DFT results

Q: What does SOGGA give for substitutional Pb on the Mg site (Pb_Mg) (site 5 of 7) in AlMg14Zr (#38) (substitution level 1/28)?
A: The density of states within about 0.4 eV of the Fermi level is 0.481 states/eV per atom.

Q: What does rev-vdW-DF2 give for a neutral Se-site vacancy (V_Se) (next to 3 Ti) in Mo3Se2Te6Ti (#156) (calculated in a cell of 36 atoms)?
A: The density of states within about 0.4 eV of the Fermi level is 0.199 states/eV per atom.

Q: What does r²SCAN give for LaMgPd (#189)?
A: The lattice constant a is 7.757 Å, the lattice constant c is 4.153 Å, the density is 6.207 g/cm³, the mean distance to the nearest neighbour is 2.941 Å and the shortest distance between two atoms is 2.752 Å.
Experimentally, it has a = 7.736 Å (ZrNiAl type).

Task: estimate the r²SCAN result for an atomically thin sheet of MoS2Se2W.
Answer: theoretical widest gap near the Fermi level 1.658 eV and theoretical gap between filled and empty levels 1.658 eV

Task: estimate the GGA-PBEsol result for substitutional Rh on the Mo site (Rh_Mo) in rhombohedral MoS2 (substitution level 1/16) (remark: doubtful: it includes the strain energy of another functional's geometry).
Answer: substitution energy 4.36 eV

Task: estimate the PET-OMat-S (machine-learned potential) result for In substituting for Co in Co2ZrSi2 (I4/mmm) (1 in 10).
Answer: substitution energy 3.25 eV

Task: estimate the GGA-PBEsol result for substitutional Pt on the Si site (Pt_Si) in β-O7Si2Y2 (substitution level 1/6).
Answer: theoretical gap between filled and empty levels 1.074 eV

Q: What does MS-B86bl give for Ti substituting for Sc (14-fold site) in Mg4Sc3Ag (P4/mmm) (1 in 12) (remark: doubtful: the cells may be in different spin or electronic states, so their differences needn't come from the stated change)?
A: The density of states within about 0.4 eV of the Fermi level is 0.726 states/eV per atom.